We ran r2SCAN+rVV10 on AuRuF7 (P212121, No. 19) and found that its calculated direct band gap is 0.84 eV.

We ran r2SCAN+U on La2CuGaO6 (R32, No. 155) and found that its magnetic moment is 0.00 μB per atom.

When Ga2RuO6 (P21/c) is calculated with r²SCAN, the volume per atom is 11.1 Å3/atom.

We ran GGA-PBEsol on LaYCo2Ru2 (Imm2, No. 44) and found that its mass density is 9.21 g/cm³, its energy relative to competing phases is 60 meV per atom and its total DOS at the Fermi energy is 0.76 per eV per atom.